First-principles data

* MgCdZn₂Te₄ (No. 156), 2/2 SL: PBE+D3(BJ) theoretical energy gap 0.9 eV
* ZnSnSbAs (P-4), 2 + 2 superlattice: PET-MAD-S 1.6 (machine-learned potential) formation energy -0.2 eV/atom
* CdZnSeS (No. 115), 2/2 SL: PBE volume 25 Å³ per atom
* InSe, sheet: PBE+D3 ionization energy 6.0 eV
* RbAgY₂F₈ (No. 10), 1/1 SL: PBEsol volume 16 Å³ per atom
* GeBiSbSe₄, two-dimensional structure, bilayer, one layer rotated by 180°, Se over deeper-lying Se: rev-vdW-DF2 theoretical energy gap 0.0 eV
* InAlAsBi (Pmm2): BLYP+D3(BJ) volume 30 Å³ per atom
* HfScV₂Al₄Sb₄ (No. 21), 2/2 SL: LDA formation energy -0.2 eV/atom